## polar orthorhombic (Pca21) ZrO₂ with Ba on 6.25% of the cation sites and compensating vacancies on 3.12% of the O sites, stress-free, one quasi-random Zr30Ba2O62 cell, single domain, axis 1 the long one and 3 along the polarization as counted from fluorite
LDA results
remark: not checked against measurements
stiffness tensor element c11: 356 GPa
stiffness tensor element c22: 316 GPa
stiffness tensor element c33: 321 GPa
stiffness tensor element c23: 105 GPa
stiffness tensor element c13: 114 GPa
stiffness tensor element c12: 139 GPa

## gaseous SiHClBrI⁺, doublet, cation of: bromochloroiodosilane
ωB97X-D3(BJ) results
ZPE correction: 0.347 eV
ω_min (harmonic): 104 cm-1
highest harmonic vibrational frequency: 2367 cm-1

## gaseous SH(OEt), name: ethoxohydridosulfur
PBE0-D3(BJ)//ωB97X-D3(BJ) results
remark: not checked against measurements
VIE: 9.30 eV
adiabatic ionization potential: 8.54 eV
adiabatic electron affinity EA_ad: 0.38 eV
vertical detachment energy of the anion: 2.35 eV

## gas-phase reaction SiH3(OiPr) → SiH4 + Me2CO
r2SCAN-D4//PBE0-D3(BJ) results
remark: not checked against measurements
enthalpy of activation at 298 K (one step): 261.7 kJ mol⁻¹

## isolated system of one neutral hydrogen atom and one neutral lutetium atom, lowest electronic state found, relative to the separate atoms
scalar-relativistic CCSD(T) results
remark: not checked against measurements
interatomic potential energy U(r) at r = 1.3 Å: 0.070 eV
interatomic potential energy U(r) at r = 1.4 Å: -1.276 eV
interatomic potential energy U(r) at r = 1.5 Å: -2.191 eV

## the gas-phase reaction Ti(NMe2)(OiPr)3 → Ti(NMe2)(OiPr)2 + OiPr
r2SCAN-D4//PBE0-D3(BJ) results
remark: not checked against measurements
BDE at 298 K: 412.9 kJ mol⁻¹

## amorphous Al₂O₃ film with Mo(110) top and bottom electrodes and 6.2 × 10¹⁴ cm⁻² of extra oxygen, O atom (bonded to 3 Al at 1.73 to 1.95 Å; 3.4 Å into the amorphous Al2O3 from the electrode's outer plane) in a stack
PBEsol ΔSCF on r2SCAN geometries results
remark: atoms' shifts narrowly missed their lab check; one small model of the interface; the stack has a lower, rebuilt form; the oxide's binding energies are probably too high
O 1s core-electron binding energy (CEBE) from the Fermi level, with one-line calibration to experiment: 531.52 eV

## diamond cubic Si, B(Si)–Au(Si) complex, charge +1, spin 1/2, about C3v symmetry, nucleus: Si with 4 Si at 2.35 to 2.38 Å, 7.92 Å from the atom with the most spin, mean of 3 alike
HSE results
remark: sensitive to the k-mesh; rough, as it's sensitive to the k-mesh; the isotropic part lacks core polarization
²⁹Si isotropic hf coupling (Axx + Ayy + Azz)/3: -3.36 MHz
A_dip(²⁹Si) (A∥ = A_iso + 2A_dip): -1.24 MHz

## β-phase Ga₂O₃ (C2/m) doped on Ga sites to Zr/(Zr + Ga) = 1.67 at.% (6.3×10²⁰ Zr atoms/cm³), periodic array of neutral dopants, site beside 6 O, at the undoped r2SCAN lattice, no spin-orbit coupling
TASK on r2SCAN geometries results
remark: the same calculation in HSE06 missed its lab check
calculated band-gap change ΔEg for jellium electron doping of the pure host to the same carrier concentration: -0.024 eV
blue shift of the absorption edge of the undoped host at the same electron concentration in jellium: 0.761 eV
optical effective mass m*_opt of the dopant-free host with as many extra electrons and a uniform neutralizing background: 0.405 m_0
bare plasma frequency ωp of the dopant-free host with equally many electrons in jellium: 1.47 eV

## conversion of adsorbed AlH₃Cl and adsorbed ScCl₂ into adsorbed AlH₂Cl and adsorbed ScHCl₂ on Al/Sc-terminated Al₃Sc(111)
rev-vdW-DF2 results
remark: the barrier may be too low, as DFT didn't follow the whole path
stretched Al-H bond length in the TS geometry (bond breaking): 2.03 angstrom
r(H···Sc) of the newly forming bond in the transition structure: 2.67 angstrom
abs(ν_imag) at the TS, rigid slab: 286 cm-1
transition-state net Bader charge of the adsorbate: -1.02 e

## nitrogen vacancy near the Al₂O₃/GaN(0001) interface, 0.9 Å into the GaN from interface 2, the N face, (000-1), of GaN against Al2O3, at a site bonded to 1 Al + 3 Ga
HSE results
remark: one site in one model
net spin magnetic moment in charge state -1: 0.00 Bohr magnetons
shortest Ga–Ga internuclear distance across the vacancy with defect charge q = -1: 2.59 angstrom

## W (Im3̄m, No. 229), Brᵢ defect, under 1 bar of Br2, if no compound forms
RPBE on rescaled r2SCAN geometries results
remark: not checked against measurements; the small cell strains the interstitial, raising its energy
common logarithm of the equilibrium Br-to-host atom ratio in solid solution at 100 °C: -155.2
common logarithm of the equilibrium Br-to-host atom ratio in solid solution at 400 °C: -87.9
common logarithm of the equilibrium Br-to-host atom ratio in solid solution at 800 °C: -56.6